Calculated properties

When a (001) slab of B1 hafnium(III) nitride (6.8 Å film) is calculated with WC, the density of electronic states g(E) within roughly 0.2 eV on either side of the Fermi level is 0.327 states/eV per atom.
We ran PET-OMAD-S+D3(BJ) (machine-learned potential) on a nanosheet of ordered InSe0.5S0.5 (R3m) (2 layers) and found that its cleaving energy is 0.50 J m⁻².